Task: estimate the optB88-vdW//rev-vdW-DF2 result for Al(CH3)3(ads) → Al(CH3)2(ads) + CH3(ads) on Mo(321) (remark: this method puts whole depositions too far uphill).
Answer: reaction energy with each species adsorbed separately -0.70 eV

Task: estimate the r2SCAN+rVV10 result for the reaction B(CH3)3(g) → B(CH3)2* + CH3* (dissociative adsorption) at two neighbouring top atoms (bare Si and bare Si) on 4H-SiC(0001) with H on all other sites (0.98 nm² surface cell).
Answer: Bader net atomic charge on the reacting B atom, transition state 1.34 e and Bader net atomic charge on the reacting C atom, transition state -0.77 e